amorphous form of InGaZnO₄, Zn atom (neighbours O at 1.94, 1.98 and 2.06 Å; H at 1.72 and 1.74 Å; nearest metal Zn at 2.71 Å; 1.72 Å from the defect) at an O vacancy holding two H (charge +1; as two H on metals; the missing O was bonded to 1 Ga and 3 Zn; nearest metals Zn at 1.8 Å, Zn at 1.9 Å, Zn at 2.6 Å, Ga at 3.1 Å and In at 3.4 Å) by LAK on r2SCAN geometries (remark: a learned potential made the glass; the structure isn't a minimum in HSE06; this form is never the stable one in HSE06) => N_s↑ − N_s↓ in the atom's PAW sphere -0.012 electrons, p-orbital spin population in the atom's PAW sphere -0.004 electrons, net spin of d character in the atom's projector augmented-wave sphere 0.080 electrons
WF₆ adsorbate on the (101) surface of α-cristobalite SiO₂ with a single silanol coverage of 4.9 per nm², coverage 0.61 per nm², intact by RPA+rSE@PBEsol//r2SCAN+rVV10 (remark: not checked against measurements) => adsorption energy (negative if bound) -0.35 eV
a free-standing (101) film of 8 cation layers cut from polar orthorhombic (Pca21) HfO2, polar axis c, with 3 × (O replaced by 2 F) on each face per 36 Å² cell by r2SCAN+rVV10 (remark: not checked against measurements; it may have no barrier to the lower form; only metastable) => cation interlayer relaxation Δd_1,2 vs. bulk (counted from the P+ surface) -1.6 %, cation interlayer relaxation Δd_2,3 vs. bulk (counted from the P+ surface) 7.4 %, cation interlayer relaxation Δd_3,4 vs. bulk (counted from the P+ surface) -1.3 %, cation interlayer relaxation Δd_4,5 vs. bulk (counted from the P+ surface) 0.3 %, cation interlayer relaxation Δd_5,6 vs. bulk (counted from the P+ surface) 5.8 %, cation interlayer relaxation Δd_6,7 vs. bulk (counted from the P+ surface) 4.7 %
CH₂C(C)CH(ads) → CH₂C(C)C(ads) + H(ads) on the Ru(10-15) surface by rev-vdW-DF2 (remark: this method missed its lab check) => E_a from the adsorbed reactant 0.54 eV